Computed values

r2SCAN+rVV10 gives titanium pyroarsenate in C2/c, monoclinic a formation enthalpy of -1.94 eV atom⁻¹.

HSE06, as a correction to r2SCAN predicts that the (001) facet of thallium cadmium triiodide in Pnma, orthorhombic has an EA (HSE06) of 3.37 eV and an IP (HSE06, most stable facet) of 6.38 eV.

DFT-r2SCAN gives Al5Mn2Ta in I4/mmm, tetragonal a largest site-resolved magnetic moment of 2.76 μ_B, a saturation magnetization of 0.51 T, a magnitude of the spin polarization at the Fermi level of 19 % and a ferromagnetic stabilization energy relative to the lowest competing magnetic order of 21 meV per magnetic atom.

DFT-r2SCAN gives Mo13Cr3 in Amm2 (remark: 45% if the elements aren't told apart) a fraction of the Wulff shape covered by the predominant {hkl} family of 31 %.